gallium aluminum arsenide Ga2AlAs3 in I-4m2, no. 119 | r2SCAN meta-GGA | m_e*: 0.08 m_e
rock-salt sodium bromide in Fm-3m, no. 225, -1% (110) biaxial strain | DFT-LDA | m_e*: 0.30 m_e